Task: estimate the DFT (PBEsol) result for CdPbF6 (R-3).
Answer: lowest q = 0 optical phonon frequency ν_opt (minus sign if imaginary) 92.39 cm^-1

Q: What does r²SCAN+SOC give for Ti5MoN6 (P-3m1)?
A: The average volume per atom is 9.6 Å³ per atom.